Computed values

inverse Heusler Fe₂CoSi [F4̄3m, #216] (+2% (001) biaxial strain) was studied in DFT (r2SCAN), where its volume equals 11 Å³ per atom.
Within mBJ, skippenite (Bi₂Se₂Te) [R3̄m, #166] (under uniaxial strain of +2.4% in the [0001] direction) is found to have an onset of strong absorption (10 per μm) of 1.682 eV, a reflectance at 589 nm of 54.00 %, a refractive index at 589 nm of 5.719, an extinction coefficient at 589 nm of 2.142, a refractive index at 193 nm of 0.943 and an extinction coefficient at 193 nm of 1.579.
Within SevenNet-l3i5 (machine-learned potential), TiMnSb [P4/nmm, #129] (under +1.12% shear between [001] and [100]) is found to have an energy relative to the unstrained cell of 0.065 meV/atom and a shear stress of 0.108 GPa.
Na₃LiB₄C₄ [P6̄m2, #187] was studied in MS2, where its formation energy equals -0.1 eV per atom.
Within HSE06+D3(BJ), PdTeSe [P3̄m1, #164] is found to have a density of states within about 0.4 eV of the Fermi level of 0.344 states/eV per atom.
Within DFT (r2SCAN), scheelite-type BaWO4 [I41/a] (-1.5% biaxial strain in the (001) plane) is found to have a strain normal to the (001) plane of 1.608 %.
MgCdO₂ [P4/mmm, #123] was studied in vdW-DF2, where its formation energy equals -2.0 eV per atom.
Within MS1, LaO2 [I41/amd] (remark: doubtful: a missing or small moment may come from starting with too little spin, or none) is found to have a density of states within about 0.2 eV of the Fermi level of 1.267 states/eV per atom and an energy relative to the C2/m structure of 530.0 meV/atom.